HSE06 hybrid DFT predicts that the Sc3HfC2Sb2 (11-20) surface (space group P3m1) (thickness t = 5.1 Å) (remark: doubtful: it includes the strain energy of another functional's geometry) has a surface energy of 1.6 J/m2.

HISS predicts that the Cd2SnSiP4 (100) surface (space group I-4) (thickness t = 14.4 Å) (remark: doubtful: it includes the strain energy of another functional's geometry) has a surface energy of 1.0 J/m2.

r2SCAN meta-GGA gives a (110)-oriented surface of Ta-Ru compound Ta8Ru (space group I4/mmm) (thickness t = 13.8 Å) a surface energy of 2.7 J/m2.

HSE06 hybrid DFT predicts that the Ag2Zn2TeO6 (010) surface (space group C2/m) (thickness t = 4.6 Å) has a surface energy of 0.6 J/m2.